Computed values

crystal	case	theory	remark	result
bare (100) face of TiN	reaction [C2H5O]* + Ru(dmbd)(CO)3 → [C2H5O]Ru(dmbd)(CO)2* + CO (Ru(dmbd)(CO)3 = tricarbonyl(2,3-dimethylbutadiene)ruthenium) at a full inhibitor layer of ethanol (bound by EtOH → C2H5O* + ½ H2; 6.7 per nm²), less one molecule per cell,, 1.78 nm² surface unit cell	r2SCAN+rVV10	not checked against measurements; a higher saddle may lie on the way; an unconfirmed saddle; its electronic state is in doubt	activation energy E<sub>a</sub> referenced to the adsorbed state 2.63 eV
OH-covered SiO<sub>2</sub> (0001) surface (α-quartz model) with 9.7 silanediol-type hydroxyls per nm², counted as OH	etch step (*O)2Si(OH)2 + HCl(g) → (*O)2SiCl(OH) + H2O(g) (HCl replacing OH), surface unit cell of 1.44 nm²	ωB97M-V//r2SCAN+rVV10	r2SCAN+rVV10 missed its lab check on barriers; the saddle may be that of another motion	activation energy E<sub>a</sub>, referenced to the adsorbed state 0.97 eV; E<sub>TS</sub> relative to the separated reactants 0.78 eV; reverse barrier height referenced to the adsorbed products 0.74 eV
otherwise clean Si(001)-2×1 under −3.0% in-plane strain	reaction GeH3* → GeH2* + H* (decomposition of an adsorbed fragment; the group's H moves to a surface Si atom that is two bonds from its site, and its Ge atom bonds to a surface Si atom that is bonded to its site) at the two atoms of one dimer (Si-GeH3 and Si-H), surface cell area 2.22 nm²	rev-vdW-DF2//r2SCAN+rVV10	r2SCAN+rVV10 missed its lab check on barriers; a bare dimer is flat rather than buckled in some state; a state with two lone dangling bonds may have a lower, spin-polarized form	forward activation energy 0.82 eV; E<sub>a</sub>,rev 0.63 eV
bare amorphous InGaZnO4	reaction AlMe2* → AlMe* + Me* (further dissociation; following AlMe3 → AlMe2* + Me*; the grafted Al is bonded to two O of the surface), surface cell area 1.16 nm²	r2SCAN+rVV10	not checked against measurements; one patch of a glass that a learned potential made	forward activation energy 0.33 eV; E<sub>a</sub>,rev 0.83 eV
fully strained Si<sub>0.5</sub>Ge<sub>0.5</sub>(001)-(2×1) on the Si lattice, Cl-covered, in-plane strain −2.0%	reaction SiH4(g) + Cl* → H* + SiH3Cl(g) (exchange with a surface group; the two bonds swap partners) at a surface Si atom, surface cell area 2.36 nm²	ωB97M-V//r2SCAN+rVV10 with a CCSD(T) cluster correction	not checked against measurements; one random arrangement of the alloy	E<sub>a</sub> (relative to the adsorbed state) 1.66 eV; TS energy vs. separated reactants 1.51 eV; E<sub>b</sub>,rev referenced to the adsorbed products 1.69 eV; effective energy barrier including the desorption step (largest climb from any state to any later state) 1.66 eV
amorphous Al<sub>2</sub>O<sub>3</sub> with 7.2×10¹⁴ OH/cm²	reaction C2H5S* + H2 → EtSH + H* at a full inhibitor layer of ethanethiol (bound by EtSH + OH* → C2H5S* + H2O; 4.5 per nm²), 1.11 nm² surface unit cell	HSE06-D3(BJ)//r2SCAN+rVV10	r2SCAN+rVV10 missed its lab check on layers' densities and losses; an approximate top, which may be no true saddle; one patch of a glass that a learned potential made; the slab has a lower form	activation energy E<sub>a</sub> referenced to the adsorbed state 1.50 eV; apparent activation energy relative to the separated reactants 1.43 eV
uncovered monoclinic HfO<sub>2</sub>(-111)	reaction Hf(NMe2)3* → Hf(NMe2)2* + NMe2* (further dissociation; following Hf(NMe2)4 → Hf(NMe2)3* + NMe2*; the grafted Hf is bonded to three O of the surface), surface cell area 1.31 nm²	rev-vdW-DF2//r2SCAN+rVV10	not checked against measurements	forward activation energy 1.67 eV; E<sub>a</sub>,rev 0.39 eV
β-Si3N4(0001) with 6.0 NH2 and 6.0 NH per nm²	reaction N-SiCl3* + H → N-SiCl2* + HCl (ligand's removal by a hydrogen atom; following N-H* + SiCl4 → N-SiCl3* + HCl; the grafted Si is bonded to one NH of the surface), 1.50 nm² cell	HSE06-D3(BJ)//r2SCAN+rVV10	not checked against measurements; a lower path may exist	E<sub>a</sub> (relative to the adsorbed state) 0.66 eV; TS energy vs. separated reactants 0.63 eV; E<sub>b</sub>,rev referenced to the adsorbed products 0.52 eV; effective energy barrier including the desorption step (largest climb from any state to any later state) 0.66 eV
(2×1) Ge(100) with one hydrogen atom chemisorbed on each atom of the surface dimers	etch step (*Ge)2(*GeH)GeH + HF(g) + H2O(g) → (*Ge)(*GeH)GeHF + *GeH + H2O(g) (HF breaking the Ge-Ge back bond, with H2O as the proton's relay), 1.28 nm² supercell	HSE06-D3(BJ)//r2SCAN+rVV10 with a ωB97M-V cluster correction	r2SCAN+rVV10 missed its lab check on barriers	forward barrier from the adsorbed state 2.02 eV; E<sub>TS</sub> (relative to separated reactants) 1.30 eV; reverse activation barrier with respect to the adsorbed final state 1.34 eV
4H-SiC(000-1) with bilayer-height steps and H termination away from the reaction site	reaction H(g) + CH3* → CH2* + H2(g) (abstraction by a radical) at a surface Si atom at a step's edge, with an H-terminated Si neighbour, 2.62 nm² supercell	RPBE//r2SCAN+rVV10	r2SCAN+rVV10 missed its lab check on barriers; a barrierless path may exist	E<sub>a</sub> (relative to the adsorbed state) 0.13 eV; TS energy vs. separated reactants 0.21 eV; E<sub>b</sub>,rev referenced to the adsorbed products 0.50 eV; effective energy barrier including the desorption step (largest climb from any state to any later state) 0.21 eV
otherwise clean (110)-oriented GaAs surface	reaction Ga(CH3)2* → GaCH3* + CH3* (decomposition of an adsorbed fragment; the group's CH3 moves to a surface Ga atom that is bonded to its site, and its Ga atom bonds to a surface As atom that is two bonds from its site) at two bonded surface atoms (Ga-CH3 and As-Ga(CH3)2), surface cell area 1.35 nm²	HSE06-D3(BJ)//r2SCAN+rVV10	r2SCAN+rVV10 missed its lab check on barriers; a lower path may exist	forward activation energy 0.71 eV; E<sub>a</sub>,rev 0.46 eV